[one-shot HSE06 on r2SCAN+rVV10 orbitals and geometries] unsupported (011) nanosheet comprising 8 cationic layers of orthorhombic Pbcn-HfO2, indexed with a = 4.9 Å, b = 5.7 Å, c = 5.2 Å, no adsorbates (remark: not checked against measurements): surface energy γ (mean of both faces) = 1.71 J m⁻², energy above the bulk monoclinic (P21/c) polymorph = 571.1 meV per cation, bulk energy of the parent phase with respect to monoclinic P21/c bulk = 65.4 meV per cation